Calculated properties

DFT-PBE run on NiZnSn8 (C222, no. 21), biaxially strained by +0.75% in the (100) plane finished: density of states within about 0.2 eV of the Fermi energy = 0.494 states/eV per atom, energy difference ΔE with respect to the unstrained lattice = 0.669 meV/atom, ⟨σ∥⟩ (tension positive) = 0.633 GPa